monoclinic Ni3Si4(001) surface (No. 12), 13.5 Å thick layer by HISS -> density of states within about 0.2 eV of the Fermi level 0.220 states/eV per atom
LaRu (P63/mmc), (11-20) surface, 7.3 Å film by HISS -> density of states within about 0.2 eV of the Fermi level 0.514 states/eV per atom
monoclinic AgMo5(100) surface (No. 10), 10.7 Å thick layer by HISS -> density of states within about 0.2 eV of the Fermi level 0.544 states/eV per atom
tetragonal CuRbFCl2(100) surface (No. 140), 3.6 Å thick layer by hybrid DFT (HSE06) (remark: doubtful: the k-mesh, or the interpolation on it, may be too coarse) -> density of states within about 0.2 eV of the Fermi level 0.219 states/eV per atom
ScPt2Zn (P4/mmm), (110) surface, 7.0 Å film by DFT-PBEsol -> density of states within about 0.2 eV of the Fermi level 0.321 states/eV per atom
tetragonal Cu7Ag(100) surface (No. 139), 5.5 Å thick layer by hybrid DFT (HSE06) -> density of states within about 0.2 eV of the Fermi level 0.247 states/eV per atom
orthorhombic Pd3Te2(110) surface (No. 63), 3.7 Å thick layer by hybrid DFT (HSE06) (remark: doubtful) -> density of states within about 0.2 eV of the Fermi level 0.365 states/eV per atom
Pd2Au3Sn2 (C2/m), (100) surface, 4.6 Å film by DFT (r2SCAN) -> density of states within about 0.2 eV of the Fermi level 0.511 states/eV per atom
hexagonal SnZnNb4C2(11-20) surface (No. 187), 6.3 Å thick layer by r2SCAN+D3(BJ) -> density of states within about 0.2 eV of the Fermi level 0.663 states/eV per atom
rhombohedral CuMg2Ca2 (No. 166) by BLYP -> density of states within about 0.2 eV of the Fermi level 0.607 states/eV per atom
tetragonal ZrScMg(001) surface (No. 129), 13.4 Å thick layer by HISS -> density of states within about 0.2 eV of the Fermi level 0.911 states/eV per atom
cubic ZnNiRuSc(110) surface (No. 216), 6.4 Å thick layer by HISS -> density of states within about 0.2 eV of the Fermi level 0.493 states/eV per atom